Calculated properties

[r2SCAN] Pd5SnSe2 (palladium tin selenide) (I4/mmm, tetragonal), 2D sheet, 2 layers: density of states within about 0.2 eV of the Fermi level = 0.448 states/eV per atom
[r2SCAN] SrMgLaIn (F-43m), (110) surface, 11.2 Å film: mean distance to the nearest neighbour = 3.362 Å, distance between the film's outermost nuclei = 9.062 Å, shortest distance between two atoms = 3.247 Å
[r²SCAN+rVV10] Sc2FePt intermetallic (P4/mmm, tetragonal), (110)-oriented surface, 11.2 Å film: surface energy = 1.6 J/m2
[PBEsol] FeRuCoNi intermetallic (Fmmm, orthorhombic): mean distance from Fe to its 12 nearest neighbours = 2.510 Å
[r2SCAN] MgCu2SnTe4 (magnesium copper tin telluride) (P-42m, tetragonal) (remark: doubtful: the average over energy may be far from the value at the Fermi level itself, and can even change the other way): density of states within about 0.4 eV of the Fermi level = 0.188 states/eV per atom
[MS1] (010) ordered Hf0.5Ti0.5Ni surface (P21/m, monoclinic), 9.9 Å film: work function = 4.1 eV
[MACE-MPA-0 (machine-learned potential)] Ca2Hf3O8 (calcium hafnium oxide) (C2/m, monoclinic), (110)-oriented surface, 10.9 Å film: surface energy = 1.0 J/m2
[r²SCAN+SOC] (11-20) C3NNb2Ti2 surface (R-3m, rhombohedral), 4.6 Å film: density of states within about 0.2 eV of the Fermi level = 0.466 states/eV per atom
[LDA] LiAgC2 (P-6m2), (11-20) surface, 5.6 Å film: electron affinity = 4.3 eV
[r2SCAN] CoCrP2 (cobalt chromium phosphide) (P21/m, monoclinic), (010)-oriented surface, 10.7 Å film (remark: doubtful: it includes the strain energy of another functional's geometry): surface energy = 1.8 J/m2
[GFN1-xTB (tight binding)] 2H-NbS2 (P63/mmc), W substituting for Nb, 1 in 8 (remark: doubtful: it relaxed to a cell whose proportions differ from the given one's by over 8%): density of states within about 0.4 eV of the Fermi level = 0.889 states/eV per atom
[rev-vdW-DF2] AgGaP2S2Se4 (C2, monoclinic): formation energy = -0.3 eV/atom
[MACE-MPA-0 (machine-learned potential)] La3W2N6 (I4/mmm), neutral La vacancy (9-fold site), 33-atom cell, from the pure elements: formation energy = 3.0 eV
[HSE06] Co3Si (cobalt silicide) (Cmcm, orthorhombic) (remark: doubtful: the cells may be in different spin or electronic states, so their differences needn't come from the stated change): magnetic moment = 1.0 μB/atom
[r2SCAN] SrZnGa2Sn intermetallic (Imm2, orthorhombic): density of states within about 0.2 eV of the Fermi level = 0.187 states/eV per atom
[revPBE0] ordered Sn0.75Si0.25O2 (P-4m2, tetragonal) (remark: doubtful: it includes the strain energy of another functional's geometry): energy of mixing from SiO2 and SnO2 in the Fd-3m structure = 25.36 meV/atom